Simulation summary

When Cl at a vacancy of Cu near Cu on Al's site in CuAl in C2/m (on one Al 2d site, cell angle β = 125°) is calculated with DFT (r2SCAN), the distance from the Cl defect atom to the nearest Cu site of the perfect lattice is 1.35 Å.